Crystal  Symmetry  Functional  Volume per atom [A^3/atom]
VPd3B  Pm-3m  DFT (PBE)  14.5
monoclinic AgAuTe  Pc, monoclinic  r2SCAN+rVV10  24.5